Computed values

According to r²SCAN+rVV10 shifted to the HSE06 gap, C$_{19}$H$_{16}$O$_3$ [P$\bar{1}$] has a computed offset of the absorption onset above the band gap of 0.05 eV, a direct absorption onset at α = 10 μm⁻¹ of 2.65 eV, a direct contribution to the absorption coefficient at 589 nm of 0.00 per μm and an ideal solar conversion efficiency of a 0.5 micron thick PV cell without phonon-assisted absorption of 14.4 %.